Task: estimate the r2SCAN with HSE06 band edges result for a F-on-O substitution in alpha-Ga₄GeO₈ in C2/m (4i position, fractional coordinates 0.16, 0, 0.22).
Answer: (0/1+) donor level above the valence band 4.21 eV and (0/1+) donor level below the conduction band 0.04 eV

Q: What does r2SCAN give for a complex of interstitial H and a Si-on-Hf substitution in ordered Hf₀.₅Zr₀.₅O₂ in Pc (ordered alloy phase)?
A: The (1−/1+) transition level above the valence band is 2.81 eV.